The $\mathrm{F_{O}}$-$\mathrm{H_{i}}$ complex in monoclinic hafnium oxide in P2$_1$/c, No. 14 (in its lowest form at each charge) was studied in HSE (remark: the pair may not be bound; not checked against measurements), where its change in charged-state formation energy at E$_F$ = VBM, q = +2, hydrostatic ΔV/V = -1.5% equals 5 meV, its change in charged-state formation energy at E$_F$ = VBM, q = +2, hydrostatic ΔV/V = +1.5% equals -46 meV, its ΔE$_{form}$ (-2% biaxial strain, (001) plane, q = +2, E$_F$ at VBM) equals -10 meV, its ΔE$_{form}$ (+2% biaxial strain, (001) plane, q = +2, E$_F$ at VBM) equals -93 meV, its change in defect formation energy at -1% strain under uniaxial stress along [100], charge state +2, Fermi level at the VBM equals -49 meV and its change in defect formation energy at +1% strain under uniaxial stress along [100], charge state +2, Fermi level at the VBM equals 38 meV.

Within HSE, Zr on In's site in bixbyite In2O3 in Ia-3 (in its lowest form at each charge) (remark: not checked against measurements) is found to have a change in charged-state formation energy at E$_F$ = VBM, q = +1, hydrostatic ΔV/V = -1.5% of -9 meV, a change in charged-state formation energy at E$_F$ = VBM, q = +1, hydrostatic ΔV/V = +1.5% of 11 meV, a formation energy shift for q = +1 at E$_F$ = E$_V$ under -2% in-plane biaxial strain on (001), energetically preferred orientation of 13 meV, a formation energy shift for q = +1 at E$_F$ = E$_V$ under +2% in-plane biaxial strain on (001), energetically preferred orientation of 30 meV, a formation energy at -1% strain under [110] uniaxial stress relative to the unstrained crystal, charge state +1, energetically most favourable orientation, Fermi level at the valence band maximum of -4 meV and a formation energy at +1% strain under [110] uniaxial stress relative to the unstrained crystal, charge state +1, energetically most favourable orientation, Fermi level at the valence band maximum of 0 meV.

B on Ga's site next to interstitial N in wurtzite GaN in P63mc (in its lowest form at each charge) was studied in HSE (remark: not checked against measurements), where its change in charged-state formation energy at E$_F$ = VBM, q = +1, hydrostatic ΔV/V = -1.5% equals -7 meV, its change in charged-state formation energy at E$_F$ = VBM, q = +1, hydrostatic ΔV/V = +1.5% equals 5 meV, its ΔE$_{form}$ (-2% biaxial strain, (001) plane, q = +1, E$_F$ at VBM) equals 179 meV, its ΔE$_{form}$ (+2% biaxial strain, (001) plane, q = +1, E$_F$ at VBM) equals -40 meV, its formation energy at -1% strain under [100] uniaxial stress relative to the unstrained crystal, charge state +1, energetically most favourable orientation, Fermi level at the valence band maximum equals -25 meV and its formation energy at +1% strain under [100] uniaxial stress relative to the unstrained crystal, charge state +1, energetically most favourable orientation, Fermi level at the valence band maximum equals -39 meV.

Within HSE, interstitial H next to interstitial H in CaF2 in Fm-3m (in its lowest form at each charge) (remark: not checked against measurements) is found to have a ΔE$_f$ (q = 0) at a hydrostatic volume change ΔV/V$_0$ = -1.5% of 41 meV, a ΔE$_f$ (q = 0) at a hydrostatic volume change ΔV/V$_0$ = +1.5% of -40 meV, a strain-induced change in formation energy of the defect in charge state 0, most favourable orientation, (001) biaxial strain of -2% of 66 meV, a strain-induced change in formation energy of the defect in charge state 0, most favourable orientation, (001) biaxial strain of +2% of -91 meV, a formation energy at -1% strain under [110] uniaxial stress relative to the unstrained crystal, charge state 0, energetically most favourable orientation of 7 meV and a formation energy at +1% strain under [110] uniaxial stress relative to the unstrained crystal, charge state 0, energetically most favourable orientation of -15 meV.

Within HSE, Mo on Al's site in wurtzite AlN in P63mc (in its lowest form at each charge) (remark: not checked against measurements) is found to have a change in charged-state formation energy at E$_F$ = VBM, q = +1, hydrostatic ΔV/V = -1.5% of 103 meV, a change in charged-state formation energy at E$_F$ = VBM, q = +1, hydrostatic ΔV/V = +1.5% of -100 meV, a ΔE$_{form}$ (-2% biaxial strain, (001) plane, q = +1, E$_F$ at VBM) of 160 meV, a ΔE$_{form}$ (+2% biaxial strain, (001) plane, q = +1, E$_F$ at VBM) of -153 meV, a formation energy at -1% strain under [100] uniaxial stress relative to the unstrained crystal, charge state +1, energetically most favourable orientation, Fermi level at the valence band maximum of 23 meV and a formation energy at +1% strain under [100] uniaxial stress relative to the unstrained crystal, charge state +1, energetically most favourable orientation, Fermi level at the valence band maximum of -27 meV.

Within HSE, $\mathrm{B_{Si}}$ in β-silicon nitride (in its lowest form at each charge) (remark: the supercell may bias an open shell's anisotropy; not checked against measurements) is found to have a ΔE$_f$ (q = 0) at a hydrostatic volume change ΔV/V$_0$ = -1.5% of -161 meV, a ΔE$_f$ (q = 0) at a hydrostatic volume change ΔV/V$_0$ = +1.5% of 151 meV, a ΔE$_{form}$ (-2% biaxial strain, (001) plane, q = 0) of -242 meV, a formation energy at -1% strain under [100] uniaxial stress relative to the unstrained crystal, charge state 0, energetically most favourable orientation of -36 meV and a formation energy at +1% strain under [100] uniaxial stress relative to the unstrained crystal, charge state 0, energetically most favourable orientation of 17 meV.

$\mathrm{Sn_{Ge}}$ in germanium (Ge) (in its lowest form at each charge) was studied in HSE, where its ΔE$_f$ (q = 0) at a hydrostatic volume change ΔV/V$_0$ = -1.5% equals 74 meV, its ΔE$_f$ (q = 0) at a hydrostatic volume change ΔV/V$_0$ = +1.5% equals -71 meV, its ΔE$_{form}$ (-2% biaxial strain, (001) plane, q = 0) equals 129 meV, its ΔE$_{form}$ (+2% biaxial strain, (001) plane, q = 0) equals -123 meV, its strain-induced shift in formation energy for charge state q = 0, uniaxial stress along [110], ε = -1% equals 31 meV and its strain-induced shift in formation energy for charge state q = 0, uniaxial stress along [110], ε = +1% equals -31 meV.

$\mathrm{Au_{C}}$ in diamond (carbon) (in its lowest form at each charge) was studied in HSE (remark: the spin is unsure), where its change in charged-state formation energy at E$_F$ = VBM, q = -1, hydrostatic ΔV/V = -1.5% equals 706 meV, its change in charged-state formation energy at E$_F$ = VBM, q = -1, hydrostatic ΔV/V = +1.5% equals -688 meV, its formation energy shift for q = -1 at E$_F$ = E$_V$ under -2% in-plane biaxial strain on (001), energetically preferred orientation equals 1355 meV, its formation energy shift for q = -1 at E$_F$ = E$_V$ under +2% in-plane biaxial strain on (001), energetically preferred orientation equals -1996 meV and its formation energy at -1% strain under [110] uniaxial stress relative to the unstrained crystal, charge state -1, energetically most favourable orientation, Fermi level at the valence band maximum equals 289 meV.